Formula & System & Functional & Remark & Result \\
\hline
gas-phase reaction WF6 + cyclo[NHSiH2NHSiH2] → W(NHSiH2NHSiH2F)F5 & second reactant: a molecular model of a silazane ring of two Si; surface modeled: silicon nitride & PW6B95-D3(BJ)//ωB97X-D3(BJ) & not checked against measurements; a structure keeps a stray imaginary mode & enthalpy of reaction at 298 K -136.2 kJ/mol \\
an antiparallel bilayer of WS2 in AbA CbC stacking & sites lettered from the bottom, anions in capitals & r²SCAN+rVV10 & not checked against measurements & calculated band gap Eg 1.6 eV \\
gas-phase dissociative ionization e⁻ + Ta(NtBu)(NEtMe)2 → Ta(NEtMe)2⁺ (rearranged) + NtBu + 2 e⁻ & - & ωB97M-V//ωB97X-D3(BJ) & not checked against measurements; a ground state's spin is unsure & thermochemical onset at 0 K 11.38 eV \\
the reaction HI* + Br* → HBr* + I* on W(110) & - & non-spin-polarized r²SCAN+rVV10//rev-vdW-DF2 & the same calculation in rev-vdW-DF2 missed its lab check; these minima needn't be the lowest & forward activation energy from the local minimum immediately preceding the transition state 0.219 eV; intrinsic reverse barrier from the local minimum adjoining the transition state on the product side 0.091 eV \\
the aqueous cleavage of the Ge-Si bond of Ge(OSiH3)2(SiH3)-SiH3 (a cluster model of SiGe under its native oxide) by HF2⁻ & 3 further explicit waters, etchant at 1 mol/L, associative path & LC-ωPBE-D3(BJ)/SMD//B3LYP-D4 & this method missed its lab check; the change with temperature is unreliable; rough, as its top isn't a saddle; ωB97M-V's barriers for Ge and SiGe are far above those from measured etch rates & log10 of the reaction rate per bond in 1/s from the Eyring equation at 80 °C with 1 M etchant -12.2 \\
monolayer WSe2 sandwiched between two MoSe2 monolayers in the AbA CaC AbA configuration & anion positions in capital letters, lowest plane first, strained to remove the lattice mismatch & optB86b-vdW & not checked against measurements & vacuum-aligned VBM (upper-side vacuum) -5.199 eV; E_CBM − E_vac (top side) -4.110 eV \\
Sn_S point defect in suspended monolayer 1T-HfS2 & - & r²SCAN+rVV10 + SOC & depends on the cell's size; a carrier spreads over the cell; such values missed their lab check & acceptor ionization energy (0/1-) 1.84 eV; E_CBM - E(0/1-) -0.28 eV; CTL (0/-1) w.r.t. vacuum -4.80 eV \\
non-crystalline In–Ga–Zn oxide with [In]:[Ga]:[Zn] = 5:1:6 & In atom (bonded to 7 O; 3.91 Å from the defect) at an O vacancy holding one H (charge +1; as H on metal; the missing O was bonded to 1 In and 3 Zn; nearest metals Zn at 1.8 Å, In at 2.1 Å, Zn at 2.4 Å, Zn at 2.4 Å and In at 3.6 Å) & LAK on r²SCAN geometries & such values missed their lab check, which had only other elements; a learned potential made the glass & ¹¹⁵In NMR quadrupolar coupling parameter C_Q 208 MHz \\
initially clean diamond(100)-(2×1) with symmetric dimers after adsorption of 15.8 F atoms per nm² & A = 1.01 nm² per surface cell & r²SCAN+rVV10 & r2SCAN+rVV10's magnetism here may be an artefact; this method missed its lab check on level shifts & change in the vacuum level from the unmodified surface, with potentials aligned deep in the slab 1.54 eV \\
single copper adatom at an A-type step, with its square microfacet, on Ir(111) & - & r²SCAN+rVV10 & - & dNN(Ir) at the step foot 2.51 Å; q_Bader at the step foot 0.30 e; size of the Hirshfeld local spin moment at the step foot 0.00 Bohr magnetons \\
gas-phase dissociative electron attachment e⁻ + Ga(vinyl)3 → Ga(vinyl)2 + C2H3⁻ & - & ωB97M-V//ωB97X-D3(BJ) & not checked against measurements & thermochemical onset at 0 K 2.95 eV \\
OH/NH-covered β-Si3N4(0001), with 6.0 OH nm⁻² and 6.0 NH nm⁻² & reaction Ru(tmm)(CO)3 → Ru(tmm)(CO)2* + CO (Ru(tmm)(CO)3 = tricarbonyl(trimethylenemethane)ruthenium) at a full inhibitor layer of bis(dimethylamino)dimethylsilane (bound by SiMe2(NMe2)2 + H* → SiC4H12N* + C2H7N; 2.0 per nm²), 10 Pa gas pressure, 1.50 nm² cell & transition-state theory on rev-vdW-DF2//r²SCAN+rVV10 & not checked against measurements; from a constrained structure, not a true saddle; the slab has a lower form; with estimated vibrations & log10 of the first-order rate constant for reaction of the adsorbed species, in s⁻¹, at 250 °C -23.3 \\
an isolated pair of neutral Ta and W atoms & lowest electronic state found, the interaction energy over the bare nuclei's repulsion & scalar-relativistic r²SCAN & not checked against measurements & interatomic screening function at 0.45 Å separation 0.0413; interatomic screening function at 0.5 Å separation 0.0323; interatomic screening function at 0.6 Å separation 0.0196; interatomic screening function at 0.7 Å separation 0.0123; interatomic screening function at 0.8 Å separation 0.00787; interatomic screening function at 0.9 Å separation 0.00509 \\
bixbyite diindium trioxide & Si–O defect pair (Si_In–O_i), charge 0, spin 1/2, on the In site with 6 O at a mean 2.19 Å, about C1 symmetry, nucleus: In with 7 O at 2.09 to 2.47 Å, 2.09 Å from the atom with the most spin & r²SCAN on HSE06 geometries & this charge is never the stable one & ¹¹⁵In nuclear quadrupole coupling constant 206 MHz; spin-up minus spin-down electron count in the atom's Voronoi cell -0.005 electrons \\
dissociation step CH2C(CH2)N(ad) → CH2CN(ad) + CH2(ad) on Ni/Si-terminated NiSi(111) precovered with 13.0 × 10¹⁴ Si atoms/cm² & lateral cell area: 1.16 nm² & harmonic transition-state theory on RPBE//rev-vdW-DF2 & the surface itself rearranges & log10 kf(200 °C) in s⁻¹ -12.8; log10 kf(300 °C) in s⁻¹ -8.3; log10 kf(400 °C) in s⁻¹ -5.1; log10(k_rev/s⁻¹) at 300 °C, per site at unit coverages -7.2 \\
gaseous BF & name: boron monofluoride & ωB97X-D3(BJ) & - & vibrational zero-point energy 0.087 eV; harmonic wave number ν̃_harm 1410 cm⁻¹ \\